{"compound": "MnFe2Ir", "space_group": "P4/mmm", "method": "DFT (r2SCAN)", "local magnetic moment on Mn [Bohr magnetons]": -3.66, "local magnetic moment on Fe [Bohr magnetons]": 2.79, "local magnetic moment on Ir [Bohr magnetons]": 0.23}
{"compound": "GaNpO", "space_group": "Pmmn", "method": "DFT (r2SCAN)", "local magnetic moment on Np [Bohr magnetons]": 3.38, "local magnetic moment on O [Bohr magnetons]": -0.04}
{"compound": "Fe2NiU", "space_group": "P4/mmm, tetragonal", "method": "DFT (r2SCAN)", "local magnetic moment on U [Bohr magnetons]": -1.73, "local magnetic moment on Fe [Bohr magnetons]": 1.94, "local magnetic moment on Ni [Bohr magnetons]": 0.18}
{"compound": "Co4RhIr", "space_group": "F-43m", "method": "DFT (r2SCAN)", "local magnetic moment on Co [Bohr magnetons]": 2.11, "local magnetic moment on Rh [Bohr magnetons]": 0.89, "local magnetic moment on Ir [Bohr magnetons]": 0.87}
{"compound": "Fe10Si2Zr", "space_group": "Immm, orthorhombic", "method": "DFT (r2SCAN)", "local magnetic moment on Zr [Bohr magnetons]": -0.57, "local magnetic moment on Si [Bohr magnetons]": -0.10}
{"compound": "CeMoO6Zr", "space_group": "P4_2nm, tetragonal", "method": "r2SCAN+U", "local magnetic moment on Ce [Bohr magnetons]": 0.14, "local magnetic moment on Mo [Bohr magnetons]": 1.10}
{"compound": "Ni3TiZn2", "space_group": "P4/mmm, tetragonal", "method": "DFT (r2SCAN)", "local magnetic moment on Ti [Bohr magnetons]": 0.37}
{"compound": "Ac2NbVO6", "space_group": "R-3", "method": "r2SCAN+U", "local magnetic moment on Nb [Bohr magnetons]": -0.35, "local magnetic moment on V [Bohr magnetons]": 2.09}